Calculated properties

Ca4NiRu3Zn2 in #8 by r2SCAN -> mean distance from Ni to its 10 nearest neighbours 2.857 Å, mean distance from Ru to its 10 nearest neighbours 2.863 Å